DFT results

amorphous SiO2 with 2.1 OSiMe3 and 2.1 OH per nm², C atom (in C2H4O2; bonded to 2 O and C, and to C of the surface) of reacted acetic acid (turned into C3H7O2 (with CH3 from the slab, on Si)), coverage 0.69 per nm²
functional: r²SCAN+rVV10
remark: one small patch, and a learned potential made the glass; the surface is metastable, as it has a lower form; other products may be lower
shortest bond length C-O: 1.41 Å
longest bond length C-O: 1.43 Å
bond length C-C: 1.52 Å
bond length C-C (to the surface): 1.52 Å
height above the adsorbate-free surface's top heavy atom: 0.0 Å

hydroxylated (-111) surface of monoclinic HfO2 with 2.3 terminal and 2.3 bridging OH groups per nm², C atom (in CO2; bonded to 2 O, and to O of the surface) of reacted CO2 (turned into CHO3 (with OH from the slab, on Hf)), coverage = 0.76/nm2
functional: r²SCAN+rVV10
remark: other products may be lower
shortest bond length C-O: 1.25 Å
longest bond length C-O: 1.27 Å
bond length C-O (to the surface): 1.34 Å
height above the adsorbate-free surface's top heavy atom: 0.7 Å